Calculations on the reaction CNH* → NH* + C* on Ru(10-15) with r2SCAN+rVV10//rev-vdW-DF2 (remark: not checked against measurements) yield a ΔE of reaction with adsorbates at infinite separation of -0.03 eV.
With optB88-vdW//rev-vdW-DF2, we obtain for the reaction Mo(acac)* + O* → Mo* + CH3C(O)2CHC(CH3)O* on Mo(321) (acac: acetylacetonate) (remark: this method puts whole depositions too far uphill) a ΔE of reaction with adsorbates at infinite separation of 1.14 eV.